Calculated properties

defect complex of N_O and H near the interface of amorphous Al<sub>2</sub>O<sub>3</sub> on amorphous InGaZnO<sub>4</sub>, 6.5 Å into the amorphous InGaZnO4 from interface 1 | TASK (remark: one site in one model; the passivant doesn't stay bonded at the defect; includes a wider rearrangement of the stack; an unsure charge correction; its depth differs with its charge; the same calculation in HSE06 missed its lab check) | thermodynamic charge-state transition energy (+6/+3) measured from the valence band top of amorphous InGaZnO<sub>4</sub>: 1.12 eV
missing O atom with S added, near the boundary of amorphous SiO<sub>2</sub> on amorphous InGaZnO<sub>4</sub>, 0.7 Å into the amorphous InGaZnO4 from interface 2 | DFT-HSE06 (remark: one site in one model; the glass itself may hold the carrier; this method missed its lab check) | thermodynamic charge-state transition energy (+2/0) measured from the valence band top of amorphous InGaZnO<sub>4</sub>: 1.89 eV